Simulation summary

- 1.56 at.% Mn-substituted Si (Fd-3m, impurity density 7.7×10²⁰ cm⁻³), periodic array of neutral dopants, at the undoped r2SCAN lattice, site symmetry -43m, no spin-orbit coupling: HSE06 on r2SCAN geometries (remark: not checked against measurements) calculated band gap of the undoped host 1.142 eV
- germanium-doped cubic BN (space group F-43m), 1.56% N-site substitution, 1.3×10²¹ cm⁻³, periodic array of neutral dopants, at the undoped r2SCAN lattice, site symmetry 3m, no spin-orbit coupling: TASK on r2SCAN geometries (remark: not checked against measurements) calculated band gap of the undoped host 5.445 eV
- AlSb (F-43m) with 6.25% of the Sb atoms replaced by O (1.1×10²¹ cm⁻³), periodic array of neutral dopants, at the undoped r2SCAN+rVV10 lattice, site symmetry 3m, no spin-orbit coupling: HSE06 on r2SCAN geometries (remark: not checked against measurements) calculated band gap of the undoped host 1.738 eV
- InN in the P63mc structure containing 8.9×10²⁰ carbon impurities per cubic centimeter on 2.78% of the indium lattice positions, periodic array of neutral dopants, at the undoped r2SCAN lattice, site symmetry m, no spin-orbit coupling: TASK on r2SCAN geometries (remark: not checked against measurements) calculated band gap of the undoped host 0.585 eV
- Sb-site-doped InSb (F-43m) with 2.3×10²⁰ O atoms per cm³ (1.56% of that sublattice), periodic array of neutral dopants, at the undoped r2SCAN+rVV10 lattice, no spin-orbit coupling: r2SCAN meta-GGA (remark: not checked against measurements) calculated band gap of the undoped host 0.112 eV
- Al-site-doped AlP (F-43m) with 3.8×10²⁰ Zn atoms per cm³ (1.56% of that sublattice), periodic array of neutral dopants, at the undoped r2SCAN lattice, no spin-orbit coupling: TASK on r2SCAN geometries (remark: not checked against measurements) calculated band gap of the undoped host 2.492 eV
- Zn-doped InAlP<sub>2</sub> (P-4m2, 1.4×10²¹ cm⁻³, 12.5% of In sites substituted), ordered alloy, periodic array of neutral dopants, at the undoped r2SCAN lattice, no spin-orbit coupling: LAK on r2SCAN geometries (remark: not checked against measurements) calculated band gap of the undoped host 2.325 eV
- tin-doped cubic BN (space group F-43m), 3.12% B-site substitution, 2.7×10²¹ cm⁻³, periodic array of neutral dopants, at the undoped r2SCAN lattice, no spin-orbit coupling: LAK on r2SCAN geometries (remark: not checked against measurements) calculated band gap of the undoped host 5.528 eV